r2SCAN + spin-orbit coupling gives electrons as charge carriers in luzonite-type Ga<sub>0.75</sub>Al<sub>0.25</sub>As a thermoelectric power (TEP) at 900 K with doping of 1e+18 per cubic centimetre of -521 μV/K, a thermoelectric power (TEP) at 900 K with doping of 1e+19 per cubic centimetre of -335 μV/K and a thermoelectric power (TEP) at 900 K with doping of 1e+20 per cubic centimetre of -184 μV/K.